Computed values

1. CoPd3Ge2Si2 [Pm]: SevenNet-0 (machine-learned potential) modulus of rigidity (Hill average) 20.10 GPa, VRH Young's modulus 57.29 GPa, maximum phonon frequency at Γ (simulation cell) 354.4 1/cm
2. tetragonal Sr$_2$HfZrO$_6$ (strontium hafnium zirconium oxide) [P4/mbm], neutral Zr antisite on the Hf site (Zr$_{\mathrm{Hf}}$), 40-atom simulation cell, with respect to the elemental phases: LAK (remark: doubtful: it includes the strain energy of another functional's geometry) E$_f$ 0.57 eV
3. orthorhombic GeLi$_8$O$_8$Si [Amm2]: DFT (PBE) cell volume per atom 9.5 Å³/atom
4. rhombohedral ScInO$_3$ (scandium indium oxide) [R3c]: MACE-MPA-0+D3(BJ) (machine-learned potential) cell volume per atom 12.4 Å³/atom